DFT results

compound, space group, case, theory, remark, result
TiHf2O6, P-31m, -, WC, -, V/N 11.4 Å^3/atom
Cd2Hg2ZnS5, I-4m2, -, Stillinger-Weber (force field), -, V/N 23.8 Å^3/atom
monoclinic Al₂S₃, C2/m, "(001) biaxial strain, ε = -2%", rVV10, -, strain energy 7.120 meV per atom; avg. in-plane stress (+ = tension) -2.590 GPa
TbAgTe2, P-421m, -, r2SCANh, -, V/N 30.1 Å^3/atom
tetragonal KGaO₂, I4̄2d, -, PET-OMAD-S (machine-learned potential), -, elastic constant C44 37.69 GPa; Poisson's ratio from the Hill-averaged bulk and shear moduli 0.316; longitudinal sound velocity v_l (polycrystalline) 5.070 km s⁻¹; v_t (polycrystal) 2.632 km s⁻¹; Debye temperature from elastic constants 355.3 K
trigonal Na₂ThSb₂, P3̄m1, -, PET-OMat-S (machine-learned potential), -, min. optical phonon freq. at Γ (imag. as negative) 87.13 cm^-1
rhombohedral Ti₃Al₂, R3̄m, -, DFT-LDA, -, magnetization M 0.00 Bohr magnetons per atom
orthorhombic Cs₂SnBrCl₃I₂, Fmm2, -, SevenNet-0 (machine-learned potential), -, V/N 40.7 Å^3/atom
AgAlSiS4, I-4, -, DFT-LDA, -, V/N 19.8 Å^3/atom
rhombohedral BeZnSe₂, R3m, -, HSE06 hybrid DFT, -, calculated band-gap energy 3.38 eV
Ti6ZnSn, Pm-3, -, r2SCAN meta-GGA, -, bulk resistivity at room temperature 86.2 μΩ cm
Mg3Zn2S3Se2, R3m, -0.75% uniaxial strain along [1-100], SevenNet-0 (machine-learned potential), -, V/N 23.2 Å^3/atom
Y2C electride, R-3m, -, r2SCAN+D3(BJ)-ATM, -, mean density of states in a window of roughly ±0.2 eV centred on E_F 0.767 states/eV per atom; mean Fermi speed 2.299 10⁵ m/s
Mg2NiCu3, R-3m, on the lattice of Mg2IrCu3, r2SCAN meta-GGA, -, bulk resistivity at room temperature 7.8 μΩ cm
orthorhombic Ti₃NbCN₃, Pmm2, -, TM, doubtful: it includes the strain energy of another functional's geometry, E_form -1.50 eV/atom
Ga4AlN5, R3m, -, PET-MAD-S 1.6+D3(BJ) (machine-learned potential), -, bulk elastic modulus 196 GPa
In3GaN2As2, Cm, -, BEEF-vdW, -, E_form 0.03 eV/atom
tetragonal AgZr₃, I4/mmm, -, r2SCAN+rVV10, -, mean density of states in a window of roughly ±0.2 eV centred on E_F 1.153 states/eV per atom; mean Fermi speed 2.888 10⁵ m/s
monoclinic InGa₂SbAs₂, Cm, -, GGA-PBEsol, -, Debye temperature from elastic constants 269.8 K
orthorhombic ordered LaSBr₀.₅I₀.₅, Pmm2, -, HSE06+D3, without LO-TO splitting, top zone-centre optical mode 271 cm^-1
trigonal KTlS, P3m1, -, GGA-PBEsol, -, elastic constant C13 12.59 GPa; elastic constant C33 27.84 GPa; elastic constant C44 9.11 GPa; Poisson's ratio from the Hill-averaged bulk and shear moduli 0.294; longitudinal sound velocity v_l (polycrystalline) 2.444 km s⁻¹; v_t (polycrystal) 1.321 km s⁻¹
trigonal CsYBiH, P3m1, same cell size and shape as CsInBiH, r2SCAN meta-GGA, -, mean NN distance 2.496 Å; average distance from the Y site to its first coordination shell 2.048 Å
orthorhombic Ta₂PtPd, Cmmm, "(001) biaxial strain, ε = +1%", r2SCAN meta-GGA, -, V/N 16.3 Å^3/atom
tetragonal ScAu₅Si, P4/mmm, -, MACE-MPA-0 (machine-learned potential), -, V/N 18.3 Å^3/atom